compound, symmetry, method, remark, result
rhombohedral Mg4BeS4Te, R3m, r²SCAN, -, harmonic mean of the directional hole effective masses 0.442 mₑ
MgHfGeO5, Cmc21, TM, doubtful, harmonic mean of the directional hole effective masses 2.640 mₑ
Sn2PbGeSe2Te2, Pm, rVV10, -, harmonic mean of the directional hole effective masses 0.327 mₑ; modulus of rigidity (Hill average) 12.59 GPa; Hill Young's modulus EH 32.49 GPa; highest Gamma-point phonon wavenumber of the calculated cell 172.7 1/cm; Poisson's ratio νH in the Hill approximation 0.290
trigonal Pb2BaS3, P-3m1, PBEsol, doubtful, harmonic mean of the directional hole effective masses 0.285 mₑ
monoclinic TlRb2Cs2Br5, C2, PBEsol, doubtful, harmonic mean of the directional hole effective masses 1.367 mₑ
Li2TaNb5O16, P1, PBEsol, -, harmonic mean of the directional hole effective masses 1.915 mₑ; modulus of rigidity (Hill average) 57.50 GPa; Hill Young's modulus EH 145.7 GPa; highest Gamma-point phonon wavenumber of the calculated cell 880.0 1/cm; mixing enthalpy with respect to C2/c LiTa3O8 and C2/c LiNb3O8 1.763 meV atom⁻¹; Poisson's ratio νH in the Hill approximation 0.267
orthorhombic ordered Cs0.5K0.5Li2As0.5P0.5, Pmm2, PBEsol, doubtful, harmonic mean of the directional hole effective masses 0.445 mₑ
monoclinic ordered Cs0.5Rb0.5InBr3, Cm, PBEsol+D3, doubtful, harmonic mean of the directional hole effective masses 1.562 mₑ
monoclinic ordered CaAl0.5Ga0.5NbO5, C2, EV93, -, harmonic mean of the directional hole effective masses 2.658 mₑ
Na2AcYTe2S2, P2/m, MS0, doubtful, harmonic mean of the directional hole effective masses 0.581 mₑ
trigonal YSbO2S, P3m1, r2SCAN+rVV10, -, harmonic mean of the directional hole effective masses 0.547 mₑ
monoclinic AlInTe3, Cc, PBEsol, doubtful, harmonic mean of the directional hole effective masses 0.310 mₑ
tetragonal ordered CdSn0.5Ge0.5P2, I-4, PBEsol, -, harmonic mean of the directional hole effective masses 0.130 mₑ; modulus of rigidity (Hill average) 33.20 GPa; Hill Young's modulus EH 85.85 GPa; elastic stiffness constant C11 99.54 GPa; elastic stiffness constant C12 53.59 GPa
Ba2CuO2F, R-3m, r2SCAN+D3(BJ)-ATM, doubtful, harmonic mean of the directional hole effective masses 5.637 mₑ
PbCd2S3, Imm2, MGGAC, doubtful, harmonic mean of the directional hole effective masses 1.410 mₑ
orthorhombic AlAgSeS, I212121, r²SCAN, -, harmonic mean of the directional hole effective masses 1.045 mₑ; highest Gamma-point phonon wavenumber of the calculated cell 429.5 1/cm; mixing enthalpy with respect to I-42d AgAlSe2 and I-42d AgAlS2 4.512 meV atom⁻¹
RbIn2TlSe4, P-6m2, r²SCAN, -, harmonic mean of the directional hole effective masses 0.790 mₑ
triclinic In2Si2S3O3, P1, r²SCAN, -, harmonic mean of the directional hole effective masses 1.006 mₑ
monoclinic TaLaSrBaO6, Cm, optB88-vdW, doubtful, harmonic mean of the directional hole effective masses 3.362 mₑ
orthorhombic Pb3Cd2S3Se2, Imm2, PBEsol, -, harmonic mean of the directional hole effective masses 1.646 mₑ
tetragonal MgB2C2, I4/mcm, mTASK, doubtful, harmonic mean of the directional hole effective masses 0.399 mₑ
tetragonal BiSnO2Br, I4mm, r2SCAN+rVV10, -, harmonic mean of the directional hole effective masses 1.157 mₑ
monoclinic In2LaCs3S6, Cm, PBEsol, doubtful, harmonic mean of the directional hole effective masses 1.610 mₑ
orthorhombic ordered Cd0.75Mg0.25Se0.25Te0.75, Pmm2, GLLB-SC, -, harmonic mean of the directional hole effective masses 0.313 mₑ
tetragonal TiSrLi2O4, I-42m, LDA+U, -, harmonic mean of the directional hole effective masses 2.342 mₑ; modulus of rigidity (Hill average) 44.82 GPa; Hill Young's modulus EH 116.7 GPa; elastic stiffness constant C11 209.1 GPa; elastic stiffness constant C12 61.25 GPa
CsNaCdSnS4, I-4, r²SCAN, -, harmonic mean of the directional hole effective masses 1.119 mₑ
rhombohedral Cd2RbBO3BrCl, R3, GAM, -, harmonic mean of the directional hole effective masses 2.306 mₑ
AgInCl3Br, P1, mTASK, doubtful, harmonic mean of the directional hole effective masses 2.875 mₑ
BaZnH2O2At2, Cm, r²SCAN, -, harmonic mean of the directional hole effective masses 1.099 mₑ
orthorhombic Al2InNP2, Imm2, HLE17, doubtful, harmonic mean of the directional hole effective masses 0.371 mₑ
tetragonal ordered Ba0.25Sr0.75SnO3, P4/mmm, PBEsol, -, harmonic mean of the directional hole effective masses 1.167 mₑ; modulus of rigidity (Hill average) 94.68 GPa; Hill Young's modulus EH 236.3 GPa; elastic stiffness constant C11 302.1 GPa; elastic stiffness constant C12 83.88 GPa
orthorhombic ordered AlAs0.4Sb0.6, Imm2, r²SCAN, -, harmonic mean of the directional hole effective masses 0.330 mₑ